First-principles data

formula	space group	system	theory	remark	energy of substitution [eV]
rhombohedral Pd3 Si2 Ti2	R3m	W-on-Ti substitution (W_Ti) (11-fold site), sublattice concentration 1/8	PBEsol	-	2.96
tetragonal HfO₂	-	F-on-O substitution (F_O), sublattice concentration 1/16	LDA	doubtful: it includes the strain energy of another functional's geometry	2.22
galena (PbS)	Fm-3m	P substituting for S, 1 in 16	PET-OMat-S (machine-learned potential)	-	1.62
Al1 As1	-	Mg-on-Al substitution (Mg_Al), sublattice concentration 1/16	PBE	doubtful	0.79
orthorhombic BaH₂	-	Ca-on-Ba substitution (Ca_Ba), sublattice concentration 1/8	PBEsol	-	0.09
trigonal ordered In₀.₂₅Ga₀.₇₅N	P3m1	Sn-on-Ga substitution (Sn_Ga) (site 3 of 3), sublattice concentration 1/12	LDA	doubtful: it includes the strain energy of another functional's geometry	2.14
L12 Pt₃Cd	-	Pb-on-Cd substitution (Pb_Cd), sublattice concentration 1/8	PBEsol	-	0.39
SrAgAs	P63/mmc	Cd substituting for Ag, 1 in 8	PBE	doubtful: it includes the strain energy of another functional's geometry	0.73
HfZrTi2Se8	Pmm2	Al substituting for Ti (site 1 of 2), 1 in 4	revPBE	doubtful: it includes the strain energy of another functional's geometry	1.50
In2AlAs3	I-4m2	Si substituting for Al, 1 in 5	PBE	-	1.71
orthorhombic ThAu intermetallic	Cmcm, #63	Ba incorporated on the Th sublattice, 1 of 12 replaced	PBEsol	-	0.70
double perovskite Ba₂CaIrO₆	-	La-on-Ba substitution (La_Ba), sublattice concentration 1/6	SevenNet-0 (machine-learned potential)	-	-2.09
Ge2Sc2Te5	P-3m1	Zn substituting for Sc, 1 in 8	rVV10	doubtful	2.35
cubic Bi1 Rh2	Fm-3m	Pb-on-Bi substitution (Pb_Bi), sublattice concentration 1/8	rSCAN	doubtful: it includes the strain energy of another functional's geometry	0.47
MgAg6Zn	P4/mmm	Cd substituting for Mg, 1 in 4	LDA	doubtful: it includes the strain energy of another functional's geometry	0.55
rhombohedral Ga2 N1 P1	R3m	S-on-P substitution (S_P), sublattice concentration 1/7	PBE	doubtful: it includes the strain energy of another functional's geometry	-0.65
cubic ordered CdTe₀.₇₅Se₀.₂₅	P-43m	Bi-on-Se substitution (Bi_Se), sublattice concentration 1/4	MACE-MPA-0 (machine-learned potential)	-	1.58
rhombohedral Pb1 S1 Sn1 Te1	R3m	Bi-on-Te substitution (Bi_Te), sublattice concentration 1/7	MACE-MPA-0 (machine-learned potential)	-	1.18
trigonal C2 Si1 Zr1	P3m1	N-on-C substitution (N_C) (site 2 of 6), sublattice concentration 1/24	PBEsol	-	-1.24
Pb2ZrTiO6	P4mm	Al substituting for Pb, 1 in 6	SevenNet-0 (machine-learned potential)	-	-1.86
trigonal ordered W₀.₅Mo₀.₅Se₀.₅Te₁.₅	P3m1	Sb-on-Se substitution (Sb_Se), sublattice concentration 1/4	PET-OMAD-S (machine-learned potential)	doubtful: it includes the strain energy of another functional's geometry	1.38
tetragonal Ge1 Si1 W1	I4mm	Al-on-Ge substitution (Al_Ge), sublattice concentration 1/9	PBE	-	-0.67
orthorhombic K2 O3 Zr1	Pnma	Ba-on-K substitution (Ba_K), sublattice concentration 1/8	MACE-MPA-0+D3(BJ) (machine-learned potential)	-	-0.59
TaMoS2Se2	P-6m2	As substituting for Se, 1 in 8	PBE+D3(BJ)	-	1.55